Ca₂GeSe₃ (Immm); r2SCAN+rVV10; cell volume per atom: 24.7 Å³/atom
LaCu (Cmcm); r²SCAN; N(EF): 0.75 per eV per atom
Cs3SrNi2F9 (P-3m1); r2SCAN+U; conduction-band effective mass parallel to the ab plane: 18 m_e
ReAl12 (Im-3); r²SCAN; cell volume per atom: 16.1 Å³/atom
La₃SbO₃ (C2/m); GW (G0W0 from r2SCAN); renormalisation factor Z at the valence-band maximum: 0.76; QP renormalization factor Z_CBM: 0.77
Y₃ONS₂ (C2/m); r²SCAN; number of electrons in occupied 3p states per S atom: 4.8; occupied S 3p band centre relative to the VBM: -2.08 eV
LaY₂Ag₂Al₇ (R-3m); r²SCAN; orbital-resolved DOS at EF for La 5d (eV⁻¹ per La atom): 0.73; orbital-resolved DOS at EF for La 4f (eV⁻¹ per La atom): 0.076; orbital-resolved DOS at EF for Y 4d (eV⁻¹ per Y atom): 0.83; orbital-resolved DOS at EF for Ag 4d (eV⁻¹ per Ag atom): 0.042; orbital-resolved DOS at EF for Al 3p (eV⁻¹ per Al atom): 0.23
V6PdSi (Pm-3); r²SCAN; computed bandgap: 0.00 eV
Sr8PdAg2 (C2/m); r²SCAN; Bader volume averaged over Sr sites: 35.4 Å³; Bader volume averaged over Pd sites: 64.4 Å³; Bader volume averaged over Ag sites: 66.4 Å³
SrPdIn₃ (I4mm); r²SCAN; real part ε1 of the complex permittivity for 633 nm light: -13; ε″(633 nm): 11
Zr₂NbC₃ (Pnma); r²SCAN; bulk elastic modulus: 257 GPa
RhPdAuSn (F-43m); r²SCAN; mean net atomic charge of Rh from Bader analysis: -0.30 e; mean net atomic charge of Pd from Bader analysis: -0.23 e; mean net atomic charge of Au from Bader analysis: -0.29 e; mean net atomic charge of Sn from Bader analysis: 0.83 e
La₂Al (Pnma); r²SCAN; main component Vzz of the EFG tensor at Al: -0.77 ×10²¹ V/m²; EFG asymmetry parameter η at the Al site: 0.73; absolute value of the nuclear quadrupole coupling constant of aluminum: 2.72 MHz; highest Al NQR frequency: 0.754 MHz
Sc2PdCu2 (P4/mbm); r²SCAN; width of the hyperbolic region: 0.00 eV; mean imaginary dielectric constant ε₂ due to interband transitions at wavelengths of 800 to 2500 nm: 36
MgNiNpO₆ (C2/c); r2SCAN+U; mh* (∥ a): 3.1 m_e; hole effective mass along the b axis: 24 m_e
V₆CrSn (Pm-3); r²SCAN; m(V): 0.31 Bohr magnetons; m(Cr): -2.22 Bohr magnetons